Computed values

LAK on r2SCAN geometries predicts that an In atom (bonded to 5 O; 3.43 Å from the defect) at interstitial H (charge +1; as a hydroxyl; nearest metals In at 2.4 Å, In at 2.6 Å, Ga at 2.9 Å, Ga at 3.0 Å and Zn at 3.2 Å) in amorphous InGaZnO₄ with a low mass density of 5.24 g cm⁻³ (remark: such values missed their lab check, which had only other elements; a learned potential made the glass) has an indium-115 quadrupolar coupling C_Q of -132 MHz.